ordered Au3Ga0.5Al0.5 (I4/mmm) | r²SCAN | resistivity times mean free path along worst axis: 11.2 ×10⁻¹⁶ Ω m²
Pt3HfSc2Ge3 (Amm2) | r²SCAN | states at the Fermi level per eV per atom of its element (Sc 3d): 0.65 | states at the Fermi level per eV per atom of its element (Hf 5d): 1.13 | states at the Fermi level per eV per atom of its element (Pt 5d): 0.49 | states at the Fermi level per eV per atom of its element (Ge 4s): 0.039 | states at the Fermi level per eV per atom of its element (Ge 4p): 0.34
Al3PtY2 (R-3m) | r²SCAN | formation energy: -0.9 eV per atom
Ir2GaO6 (P321) | r²SCAN | magnetic moment: 0.0 μB per atom